{"formula": "Sm2O2Se", "sg": "P-3m1", "xc": "r²SCAN", "ion-clamped dielectric constant": 5.19, "ionic dielectric constant": 8.33, "refractive index n": 2.28, "birefringence": 0.009, "normal-incidence reflectivity from ε∞": 0.152, "optical polarizability [Å³ per formula unit]": 12.9}
{"formula": "In2Ga3P3S3", "sg": "Pmm2", "xc": "r²SCAN", "ion-clamped dielectric constant": 7.24, "ionic dielectric constant": 5.73, "refractive index n": 2.69, "birefringence": 0.038, "normal-incidence reflectivity from ε∞": 0.210, "optical polarizability [Å³ per formula unit]": 41.1}
{"formula": "Ag3P2O7", "sg": "Imma", "xc": "PBEsol+U", "ion-clamped dielectric constant": 5.61, "ionic dielectric constant": 4.62, "refractive index n": 2.37, "birefringence": 0.115, "normal-incidence reflectivity from ε∞": 0.165, "optical polarizability [Å³ per formula unit]": 25.0}
{"formula": "ErTaO4", "sg": "P2/c", "xc": "r²SCAN", "ion-clamped dielectric constant": 4.33, "ionic dielectric constant": 11.7, "refractive index n": 2.08, "birefringence": 0.083, "normal-incidence reflectivity from ε∞": 0.123, "optical polarizability [Å³ per formula unit]": 9.01}
{"formula": "Ba3Lu2O6", "sg": "I4/mmm", "xc": "r²SCAN", "ion-clamped dielectric constant": 3.92, "ionic dielectric constant": 18.8, "refractive index n": 1.98, "birefringence": 0.059, "normal-incidence reflectivity from ε∞": 0.108, "optical polarizability [Å³ per formula unit]": 23.3}
{"formula": "C7H3N2O6Rb", "sg": "C2/c", "xc": "HSE06", "ion-clamped dielectric constant": 2.60, "refractive index n": 1.61, "birefringence": 0.309, "normal-incidence reflectivity from ε∞": 0.055, "optical polarizability [Å³ per formula unit]": 18.8}
{"formula": "Sr2ErRuO6", "sg": "P2_1/c", "xc": "HSE06", "ion-clamped dielectric constant": 4.81, "refractive index n": 2.19, "birefringence": 0.017, "normal-incidence reflectivity from ε∞": 0.140, "optical polarizability [Å³ per formula unit]": 18.0}
{"formula": "BaBi2O4", "sg": "C2/m", "xc": "r2SCAN and r2SCAN+rVV10", "ion-clamped dielectric constant": 4.69, "ionic dielectric constant": 14.8, "refractive index n": 2.17, "birefringence": 0.217, "normal-incidence reflectivity from ε∞": 0.136, "optical polarizability [Å³ per formula unit]": 17.4}
{"formula": "greenockite (CdS)", "xc": "HSE06", "ion-clamped dielectric constant": 5.09, "refractive index n": 2.26, "birefringence": 0.014, "normal-incidence reflectivity from ε∞": 0.149, "optical polarizability [Å³ per formula unit]": 6.90, "lab value": "electronic permittivity = 5.26, refractive index = 2.44 (single crystal, at 633 nm, light polarisation listed as parallel, [100] acoustic wave), size of the birefringence = 0.014 (single crystal, at 550 nm)"}
{"formula": "KVO(PO4)", "sg": "P2_12_12_1", "xc": "HSE06", "ion-clamped dielectric constant": 2.58, "refractive index n": 1.61, "birefringence": 0.112, "normal-incidence reflectivity from ε∞": 0.054, "optical polarizability [Å³ per formula unit]": 9.66}
{"formula": "Ca4ZnCoSi4O14", "sg": "P-4", "xc": "r2SCAN+U and HSE06", "ion-clamped dielectric constant": 2.81, "ionic dielectric constant": 8.17, "refractive index n": 1.68, "birefringence": 0.015, "normal-incidence reflectivity from ε∞": 0.064, "optical polarizability [Å³ per formula unit]": 27.4}
{"formula": "K2Na4Co2O5", "sg": "P42/mnm", "xc": "r2SCAN+U and HSE06", "remark": "has imaginary modes", "ion-clamped dielectric constant": 3.02, "refractive index n": 1.74, "birefringence": 0.028, "normal-incidence reflectivity from ε∞": 0.072, "optical polarizability [Å³ per formula unit]": 19.6, "frequency of the highest polar LO mode [cm^-1]": 735}